Compound & Case & Functional & Remark & Wiberg bond order between nickel and the coordinating oxygen of the ligand & Wiberg bond order from Ni to the ligand's OH & Minimum Ni–water Wiberg bond order & Highest WBI among the Ni–H2O bonds \\
\hline
[Ni(H$_2$O$_2$)(O$_2$)(H$_2$O)$_4$]⁺(aq) & octahedral, quartet, ligand bound by 1 O and 1 OH, protonated at O and coordinated O; ligand, in any protonation state: peroxide & ωB97M-V/SMD//B3LYP-D4 with no outer waters & a ligand is largely a radical, so the oxidation state is only formal & 0.24 & 0.16 & 0.15 & 0.17 \\